{"formula": "Hf2WMoN4", "sg": "#12", "xc": "DFT (r2SCAN)", "lattice parameter a [Å]": 12.67, "cell length b [Å]": 2.942, "c [Å]": 5.098, "mass density [g/cm³]": 13.22, "mean NN distance [Å]": 2.217, "∠(a, c) of the conventional cell [°]": 113.7}